Computed values

a-InGaZnO4 (low density, 4.75 g/cc), O atom (bonded to 2 Ga and 1 Zn; 3.94 Å from the defect) at interstitial H (charge +1; as a hydroxyl; nearest metals Ga at 2.3 Å, Ga at 2.6 Å, In at 2.7 Å, Ga at 2.9 Å and Ga at 3.1 Å) / r²SCAN (remark: such values missed their lab check; a learned potential made the glass; includes a lasting rearrangement of the glass) / nuclear quadrupole coupling constant C_Q of ¹⁷O: 4.88 MHz / asymmetry parameter η of the electric field gradient tensor: 0.58